DFT results

Mn2Cu3Au4 in #12 by r2SCAN -> shear elastic modulus 41.7 GPa, elastic modulus 114 GPa, Poisson's ratio σ 0.36, mass per unit volume 13.4 g/cm3, modulus of hydrostatic compression 141 GPa, A_U 1.3
TaFeB4 in P6/mmm by r2SCAN -> mass per unit volume 9.07 g/cm3
Tl2GeSe2S in C2/m by r²SCAN with spin–orbit coupling -> spin-orbit-induced spin splitting in the valence band 0.00 meV, valence-band spin-splitting strength α_v 0.00 eV Å, conduction-band spin splitting 0.00 meV, coefficient α of the linear-in-k spin splitting in the conduction band 0.00 eV Å
Sc3Zr3RuBi2 in #189, recoil-free γ-ray resonance absorption by ruthenium-99 by r2SCAN -> Ru isomer shift relative to Ru metal 0.35 mm/s, nuclear quadrupole coupling constant of ruthenium 1.13 mm/s, EFG tensor eigenvalue V_zz for Ru 14.6 ×10²¹ V/m², asymmetry parameter of the electric field gradient at Ru 0.00
Ag2InGa6 in #12 by r2SCAN -> intraband plasma frequency 6.69 eV, r.m.s. Fermi speed 10.1 ×10⁵ m/s, ρλ 11.7 ×10⁻¹⁶ Ω m², minimum unscreened plasma frequency 5.91 eV, highest plasma frequency ω_p in any direction 7.18 eV, product of resistivity and electron mean free path along the most favourable axis 10.4 ×10⁻¹⁶ Ω m²
Zn2MnCl6 in #15 by HSE06 -> maximum absolute local magnetic moment on Mn (atomic-sphere integration) 4.45 Bohr magnetons
RbBa2PuO6 in P21/c by r²SCAN+U -> magnetic moment at the Pu site 1.25 Bohr magnetons
BaAgSe2 in P4/mmm by r²SCAN+rVV10 -> Re ε_r at 633 nm wavelength -1.6, imaginary part of the dielectric constant at a wavelength of 633 nm 2.5
Rb2FeCrSe4 in #70 by r²SCAN+rVV10 -> EFG tensor eigenvalue V_zz for Rb 1.33 ×10²¹ V/m², asymmetry parameter of the electric field gradient at Rb 0.10, absolute value of the nuclear quadrupole coupling constant of rubidium 4.31 MHz, maximum rubidium nuclear quadrupole resonance (NQR) frequency 2.16 MHz, EFG tensor eigenvalue V_zz for Fe -1.63 ×10²¹ V/m², asymmetry parameter of the electric field gradient at Fe 0.31
FeNiPd in #12 by HSE06 -> calculated bandgap energy 0.00 eV
ZrAsSe in P4/nmm by r2SCAN -> ΔH_f -1.19 eV/atom
ErCo(CN)6·4H2O in #63 by HSE06 (remark: 4f levels left out) -> calculated lowest direct bandgap 6.82 eV
K4TlPu3O12 in #87 by r²SCAN+U -> average net Bader charge per K atom 0.87 e, average net Bader charge per Tl atom 0.88 e, average net Bader charge per Pu atom 2.71 e, average net Bader charge per O atom -1.04 e
V2AuSn in #139 by r2SCAN -> color coordinate L* 77, CIE 1976 a* coordinate 1, b* coordinate in CIELAB colour space -1, C* (CIELAB color) 1
HfTaFe2 in #123 by r2SCAN -> EFG tensor eigenvalue V_zz for Hf 9.94 ×10²¹ V/m², asymmetry parameter of the electric field gradient at Hf 0.00, absolute value of the nuclear quadrupole coupling constant of hafnium 810 MHz, maximum hafnium nuclear quadrupole resonance (NQR) frequency 174 MHz, EFG tensor eigenvalue V_zz for Ta -1.02 ×10²¹ V/m², asymmetry parameter of the electric field gradient at Ta 0.00
AgSn5 in #65 by r2SCAN -> mean Bader basin volume V_Bader of Ag 21.7 Å³, mean Bader basin volume V_Bader of Sn 26.7 Å³